DFT results

crystal  case  functional  remark  lowest removal energy found among the sites, with any ligands supplied by the surface [eV]
Cl-adsorbed Si(100) (θ = 5.1 Cl/nm², clean starting surface: p(2×2), buckled dimers)  removal of one surface atom as SiCl4(g), cell area 1.18 nm²  r2SCAN+rVV10  not checked against measurements; an upper bound  5.87